Computed values

We ran RPBE at r²SCAN's lattice on the complex formed by a Ge substitutional and interstitial H in cubic diamond (C) (charge +1, C1 symmetry, local vibrational mode: the 2nd highest of 2) and found that its harmonic wavenumber for a supercell of 96 lattice sites with single-k-point sampling is 1757 1/cm.
We ran r²SCAN on HSE06 geometries on a substitutional Ru impurity at the Zr site in monoclinic ZrO2 [P2_1/c] (charge -3, spin 1/2, about C1 symmetry, nucleus: Zr with 7 O at 2.01 to 2.30 Å and 1 Ru at 2.79 Å, 2.79 Å from the atom with the most spin) (remark: hardly checked against measurements for such a metal; this charge is never the stable one; the isotropic part is numerically unsure by about 3 MHz; the isotropic part lacks core polarization; in a test radical the isotropic part was over 25% off the all-electron value) and found that its isotropic hyperfine parameter a for zirconium-91 is 2.00 MHz.